Computed values

Within PBEsol, β′-AgZn [Pm-3m] (+2% uniaxial strain along [111]) is found to have a DOS near EF (about ±0.2 eV) of 0.244 states/eV per atom, an average electron speed at the Fermi level of 14.51 10⁵ m/s, a strain energy of 3.370 meV/atom and a tension-positive uniaxial stress of 3.416 GPa.